Simulation summary

Task: estimate the AM05 result for the Ti-Tl-Sn compound TiTlSn (P21/m, #11).
Answer: density of states N(E) averaged over approximately E_F ± 0.4 eV 0.598 states/eV per atom

Q: What does r²SCAN+rVV10 give for a sheet of SiBiTe3 (P-31m) (2 layers)?
A: The electron affinity is 3.89 eV.

Task: estimate the HISS result for a (10-10) film of Be3N2 (about 7 Å thick, with Zn for the outermost Be).
Answer: valence band maximum below the vacuum level 5.05 eV

Q: What does DFT-r2SCAN give for TaNb3B4 (tantalum niobium boride) (Pm-3m, #221)?
A: The mass density is 8.567 g/cm³, the average nearest-neighbor distance is 2.301 Å, the lattice parameter a is 4.602 Å, the average bond length from Ta to its 6 closest atoms is 2.301 Å and the average bond length from Nb to its 6 closest atoms is 2.301 Å.

Q: What does M06-HF give for Na5CuAs2 (sodium copper arsenide) (C2/m, #12)?
A: The median photon energy of the optical transitions is 8.106 eV.

Task: estimate the DFT-HSE06 result for the (101) face of CaLa2Cu2O6 (calcium lanthanum copper oxide) (I4/mmm, #139) (7.4 Å film).
Answer: density of states N(E) averaged over approximately E_F ± 0.2 eV 0.346 states/eV per atom

Task: estimate the PBEsol+DMFT result for BaMnNiP2 (barium manganese nickel phosphide) (I-4m2, #119).
Answer: largest persistent d-electron local moment in the paramagnet 0.611 μB and largest unscreened (instantaneous) d-shell local moment 2.085 μB

Q: What does r²SCAN+D3(BJ)-ATM give for zinc replacing boron (5-fold site) in MgB<sub>4</sub> (Pnma, orthorhombic) (1 of 32 replaced)?
A: The theoretical maximum gap around the Fermi energy is 0.235 eV and the theoretical energy separation between the highest filled and lowest empty states is 0.000 eV.

Q: What does DFT-r2SCAN give for the point defect Si_Al in InAlO2 (indium aluminum oxide) (R-3m, #166) (1 in 7)?
A: The lattice parameter a is 2.886 Å, the cell parameter along the c axis is 19.75 Å, the mean dopant–neighbour distance over the 6 closest atoms is 1.828 Å and the relative variation of the volume per atom is 1.316 %.

Task: estimate the HSE03 result for the (110) face of Pd-Ni compound PdNi4 (I4/m, #87) (8.0 Å film) (remark: doubtful: the run may have ended in a false, metastable or unconverged electronic or spin state).
Answer: density of states N(E) averaged over approximately E_F ± 0.2 eV 0.270 states/eV per atom, spin polarization around the Fermi energy -15.89 % and largest on-site spin moment 1.045 μB

Q: What does rVV10 give for a neutral Fe vacancy in FeCl4 (Cmmm) (40-atom cell)?
A: The total magnetic moment per cell is 4 μB and the largest on-site spin moment is 2.914 μB.

Task: estimate the rMS-RPBEl result for a sheet of HfZrVS6 (R3) (1 layer).
Answer: vacuum work function 6.04 eV